Q: What does DFT (PBEsol) give for Te_Sc in zircon-type scandium vanadate (site fraction 1/8)?
A: The net μ_spin per cell is 1 Bohr magnetons and the largest local spin magnetic moment μ_spin is 0.595 Bohr magnetons.

Task: estimate the N12 result for S_O (3-fold site) in orthorhombic copper germanate (site fraction 1/18) (remark: not the ground state; doubtful: the moment doesn't fit the electron count, so bands are partly filled on this k-mesh).
Answer: net μ_spin per cell 3.188 Bohr magnetons and largest local spin magnetic moment μ_spin 0.488 Bohr magnetons

Q: What does r2SCAN meta-GGA give for Br substituting for O (3-fold site) in LuSeO3F (space group P21/m) (1 in 12)?
A: The net μ_spin per cell is 1 Bohr magnetons.

Task: estimate the DFT-LDA result for Sn_P in CrVO4-type aluminum phosphate (site fraction 1/8).
Answer: net μ_spin per cell 1.001 Bohr magnetons and largest local spin magnetic moment μ_spin 0.254 Bohr magnetons

Task: estimate the r2SCAN meta-GGA result for a neutral P vacancy in Ba2Ca2PBiO (space group I4mm) (35-atom cell) (remark: doubtful).
Answer: net μ_spin per cell 0.500 Bohr magnetons and largest local spin magnetic moment μ_spin 0.022 Bohr magnetons

Q: What does r2SCAN meta-GGA give for neutral V_P (site 1 of 4) in GaAl₄P₄As (space group Cm) (30-atom simulation cell)?
A: The net μ_spin per cell is 0.999 Bohr magnetons and the largest local spin magnetic moment μ_spin is 0.062 Bohr magnetons.

Q: What does r²SCAN+D3(BJ)-ATM give for a neutral P vacancy (site 1 of 2) in Ga5AlP2As4 (space group P3m1) (36-atom cell) (remark: doubtful)?
A: The net μ_spin per cell is 0.250 Bohr magnetons and the largest local spin magnetic moment μ_spin is 0.027 Bohr magnetons.

Task: estimate the r2SCAN meta-GGA result for Sn substituting for Ni (site 1 of 2) in MgNi2IrO6 (space group R3) (1 in 8) (remark: doubtful).
Answer: net μ_spin per cell 4 Bohr magnetons and largest local spin magnetic moment μ_spin 1.409 Bohr magnetons

Task: estimate the DFT (PBEsol) result for neutral V_Mg (site 1 of 2) in Mg₂Zn₆S₇Se (space group Cm) (32-atom simulation cell) (remark: doubtful: the moment doesn't fit the electron count, so bands are partly filled on this k-mesh).
Answer: net μ_spin per cell 0.582 Bohr magnetons and largest local spin magnetic moment μ_spin 0.142 Bohr magnetons

Task: estimate the r2SCAN meta-GGA result for Bi substituting for Rh in CuRhF6 (space group R-3) (1 in 4).
Answer: net μ_spin per cell 8 Bohr magnetons and largest local spin magnetic moment μ_spin 0.938 Bohr magnetons

Task: estimate the r2SCAN meta-GGA result for Ra_Rb (5-fold site) in RbSO₂H (space group C2/m) (site fraction 1/8) (remark: doubtful: the cell isn't fully relaxed).
Answer: net μ_spin per cell 1 Bohr magnetons and largest local spin magnetic moment μ_spin 0.307 Bohr magnetons

Task: estimate the r2SCAN meta-GGA result for Sb_S in Cd₂HgSTe₂ (space group I4̄m2) (site fraction 1/5).
Answer: net μ_spin per cell 0.980 Bohr magnetons and largest local spin magnetic moment μ_spin 0.288 Bohr magnetons

Q: What does DFT (PBEsol) give for Sb_Si (site 2 of 2) in MgBeSi₂P₄ (space group I4̄) (site fraction 1/10) (remark: doubtful: the moment doesn't fit the electron count, so bands are partly filled on this k-mesh)?
A: The net μ_spin per cell is 0.631 Bohr magnetons and the largest local spin magnetic moment μ_spin is 0.059 Bohr magnetons.

Task: estimate the DFT (PBEsol) result for As_Ge in Zr₃GeO₈ (space group I4̄2m) (site fraction 1/4).
Answer: net μ_spin per cell 1 Bohr magnetons and largest local spin magnetic moment μ_spin 0.168 Bohr magnetons

Task: estimate the r²SCAN+D3(BJ)-ATM result for neutral v_O (site 4 of 4) in Cs₂V₅O₁₃ (space group I4mm) (40-atom simulation cell).
Answer: net μ_spin per cell 2 Bohr magnetons and largest local spin magnetic moment μ_spin 0.634 Bohr magnetons

Task: estimate the vdW-DF2 result for Ni_Al in rhombohedral lanthanum aluminate (12.5% Ni doping).
Answer: net μ_spin per cell 0.999 Bohr magnetons and largest local spin magnetic moment μ_spin 0.782 Bohr magnetons

Q: What does DFT (PBEsol) give for Sb_Mn in cesium tetrachloromanganate(II) (space group C2/m) (site fraction 1/4)?
A: The net μ_spin per cell is 4.001 Bohr magnetons and the largest local spin magnetic moment μ_spin is 4.357 Bohr magnetons.

Q: What does r²SCAN+D3(BJ) give for neutral Ge_I (site 1 of 2) in Sr₄GeTeI₂ (space group P2/m) (32-atom simulation cell) (remark: doubtful: the moment doesn't fit the electron count, so bands are partly filled on this k-mesh)?
A: The net μ_spin per cell is 2 Bohr magnetons and the largest local spin magnetic moment μ_spin is 0.656 Bohr magnetons.

Q: What does HSE06 hybrid DFT give for In substituting for Hg in CsRbCdHgSb2 (space group P3m1) (1 in 4) (remark: doubtful: a missing or small moment may come from starting with too little spin, or none)?
A: The net μ_spin per cell is 0.000 Bohr magnetons and the largest local spin magnetic moment μ_spin is 0.000 Bohr magnetons.

Task: estimate the r2SCAN meta-GGA result for C_N (site 2 of 3) in Mg₃CrN₄ (space group Pmn2₁) (site fraction 1/16).
Answer: net μ_spin per cell 1 Bohr magnetons and largest local spin magnetic moment μ_spin 0.376 Bohr magnetons

Q: What does DFT (PBEsol) give for Bi_Zn in silver tetraiodozincate (space group Pmn2₁) (site fraction 1/4)?
A: The net μ_spin per cell is 1 Bohr magnetons and the largest local spin magnetic moment μ_spin is 0.352 Bohr magnetons.

Task: estimate the DFT-LDA result for neutral Sb_Cd in BaCaCdSb₂ (space group Cmc2₁) (30-atom simulation cell) (remark: doubtful: the moment doesn't fit the electron count, so bands are partly filled on this k-mesh).
Answer: net μ_spin per cell 0.658 Bohr magnetons and largest local spin magnetic moment μ_spin 0.069 Bohr magnetons

Q: What does DFT-LDA give for substitutional vanadium on the Pt site in ZrPtS₃Te (space group P3m1) (site fraction 1/4) (remark: doubtful: the moment doesn't fit the electron count, so bands are partly filled on this k-mesh)?
A: The net μ_spin per cell is 0.791 Bohr magnetons and the largest local spin magnetic moment μ_spin is 0.718 Bohr magnetons.

Task: estimate the AM05 result for neutral V_O (6-fold site) in barium metatantalate (space group P4/mmm) (36-atom simulation cell) (remark: doubtful: the moment doesn't fit the electron count, so bands are partly filled on this k-mesh).
Answer: net μ_spin per cell 1.242 Bohr magnetons and largest local spin magnetic moment μ_spin 0.084 Bohr magnetons